Calculated properties

r2SCAN+rVV10 gives a vacuum-separated HfO2 (-111) slab containing 6 cation layers and constructed from the monoclinic structure (space group P21/c) (Be-doped in the first subsurface cation layer, 1 Be on Hf sites and 1 oxygen vacancy per 44 Å², unpassivated) (remark: this method missed its lab check; includes a move of the O vacancy to the surface) a Be segregation energy relative to the film centre, negative when favourable of -0.681 eV per Be.

r2SCAN+rVV10 gives GaMe3 adsorbed on fluorinated MgO(111), with 13.1 bridging F per nm² (non-dissociative adsorption, θ = 1.09 nm⁻²) a shortest nonbonded distance from Ga of the adsorbed species to F of the substrate surface of 2.72 Å.